{"compound": "CuNi2Si", "space_group": "I4/mmm, #139", "method": "hybrid DFT (HSE06)", "softest optical mode frequency at q = 0 (negative if unstable) [cm⁻¹]": 152.3}
{"compound": "MgHgZn2S4", "space_group": "P3m1", "method": "PET-OMat-S (machine-learned potential)", "softest optical mode frequency at q = 0 (negative if unstable) [cm⁻¹]": 30.38, "mean phonon thermal conductivity κ_ph at a temperature of 300 K [W/mK]": 3.411, "lattice thermal conductivity κ_⊥ (normal to c) at 300 K [W/mK]": 4.390, "c-axis lattice thermal conductivity at 300 K [W/mK]": 1.453, "κ_l,avg (300 K, no isotope scattering) [W/mK]": 3.485}
{"compound": "AlZn2CuS4", "space_group": "I-42m, #121", "method": "r²SCAN+D3(BJ)-ATM", "formation enthalpy [eV per atom]": -1.03}
{"compound": "Li2CaSiSe4", "space_group": "I-4", "method": "DFT-PBEsol", "remark": "doubtful", "hole conductivity effective mass (directional harmonic mean) [m_0]": 1.959}